| Crystal | Symmetry | Theory | Remark | Y₂ScGaN₄–Al₂ScGaN₄ mixing energy (Cm endmembers as reference) [meV per atom] |
|---|---|---|---|---|
| YAlScGaN₄ | #8 | HSE06 | doubtful: it includes the strain energy of another functional's geometry | 76.50 |